Calculated properties

We ran r2SCAN+rVV10 on the (101) ZnBe$_{4}$Se$_{5}$ surface in P2$_{1}$, no. 4 and found that its surface energy is 0.63 J/m2.

When the (010) TlBa$_{2}$InO$_{5}$ surface in Ima2, no. 46 is calculated with DFT (r2SCAN), the surface energy is 0.84 J/m2.